compound & space group & case & method & remark & result \\
\hline
cubic Ga12PdY4 & Im-3m & - & HSE & doubtful & average DOS within approximately ±0.4 eV of the Fermi level 0.201 states/eV per atom \\
AgAl5 & P3m1 & Cd substituting for Al (site 6 of 10), 1 in 40 & vdW-DF2 & - & average DOS within approximately ±0.4 eV of the Fermi level 0.364 states/eV per atom \\
trigonal RuV2 & P-3m1 & neutral vanadium vacancy (next to 8 V), 36-atom supercell & HSE03 & doubtful: the average over energy may be far from the value at the Fermi level itself, and can even change the other way & average DOS within approximately ±0.4 eV of the Fermi level 0.514 states/eV per atom \\
tetragonal Al2CoRu & P4/mmm & - & GGA-PBEsol & - & average DOS within approximately ±0.4 eV of the Fermi level 0.709 states/eV per atom \\
triclinic Ga7Pt4Sr3 & P-1 & neutral Pt vacancy (5-fold site), 28-atom supercell & r²SCAN & - & average DOS within approximately ±0.4 eV of the Fermi level 0.407 states/eV per atom \\
cubic Cu4PtTa & F-43m & Ni dopant on a Cu site, x_Ni = 6.25% & r2SCAN+SOC & doubtful: the average over energy may be far from the value at the Fermi level itself, and can even change the other way & average DOS within approximately ±0.4 eV of the Fermi level 0.449 states/eV per atom \\
trigonal Cu7Pt5 & P3m1 & Li dopant on a Cu site (site 6 of 7), x_Li = 4.76% & GGA-PBEsol & - & average DOS within approximately ±0.4 eV of the Fermi level 0.517 states/eV per atom \\
monoclinic Ca3LaPt8 & Cm & - & TM & - & average DOS within approximately ±0.4 eV of the Fermi level 0.599 states/eV per atom \\
Ti3TaC2 & R-3m & B substituting for C (next to 6 Ti), 1 in 8 & r2SCAN+SOC & - & average DOS within approximately ±0.4 eV of the Fermi level 0.648 states/eV per atom \\
GeSi7C7Sn & Cm & neutral Ge-on-Si antisite (site 5 of 7), 48-atom cell & SG4 & - & average DOS within approximately ±0.4 eV of the Fermi level 0.078 states/eV per atom \\
cubic Co4NbRh & F-43m & neutral H in an interstitial position, 24-atom supercell & rev-vdW-DF2 & - & average DOS within approximately ±0.4 eV of the Fermi level 1.360 states/eV per atom; DOS spin polarization near EF -47.55 %; total spin moment per cell 20.15 Bohr magnetons; maximum atom-resolved spin moment 1.283 Bohr magnetons \\
triclinic Ag3Al7GeY3 & P-1 & middle impurity pair & GGA-PBEsol & - & average DOS within approximately ±0.4 eV of the Fermi level 0.399 states/eV per atom; E_int of the pair (< 0 for attraction) -0.042 eV \\
Ca8Sb5P & I-4 & neutral Ca vacancy (site 2 of 2), 28-atom cell & r2SCAN+rVV10 & - & average DOS within approximately ±0.4 eV of the Fermi level 0.340 states/eV per atom \\
tetragonal BaNaNb2O6 & P4/mmm & - & HSEsol & - & average DOS within approximately ±0.4 eV of the Fermi level 0.152 states/eV per atom; polycrystalline shear modulus in the Voigt-Reuss-Hill approximation 115.1 GPa; Hill Young's modulus EH 291.6 GPa; C11 356.0 GPa; C12 168.0 GPa; C13 101.5 GPa \\
Pt2Sn3 & P63/mmc & - & r2SCAN+rVV10 & - & average DOS within approximately ±0.4 eV of the Fermi level 0.306 states/eV per atom \\
trigonal BNi6Si2 & P31m & neutral Ni vacancy (12-fold site), 27-atom supercell & r²SCAN & - & average DOS within approximately ±0.4 eV of the Fermi level 0.453 states/eV per atom \\